{"compound": "HfO₂(1̄11) (monoclinic, clean surface)", "system": "surface Hf atom (bonded to 6 O, and to F of the adsorbate; 1.2 Å below the adsorbate-free surface's top heavy atom) beside intact adsorbed SF6, surface coverage 0.76 nm⁻²", "method": "r²SCAN on r²SCAN+rVV10 geometries", "Bader charge on Hf in the ground state [e]": 2.63, "Hf Bader charge (core-hole state, incl. hole charge) [e]": 2.77}